Calculated properties

amorphous gallium-zinc oxide (1:2 Ga:Zn), Zn atom (bonded to 4 O; 3.12 Å from the defect) at interstitial H (charge +1; as a hydroxyl; nearest metals Zn at 2.3 Å, Zn at 2.5 Å, Ga at 2.6 Å, Zn at 2.8 Å and Ga at 2.9 Å) | DFT-r2SCAN (remark: not checked against measurements; a learned potential made the glass; includes a lasting rearrangement of the glass; without the cell's charged background, about 0.2 eV higher per unit of positive charge; with the core hole its sign may differ) | initial-state ΔBE(Zn 1s) vs. the Zn mean in the defect-free film: -0.27 eV | initial-state chemical shift of the Zn 1s XPS binding energy from the same atom's defect-free value: -0.11 eV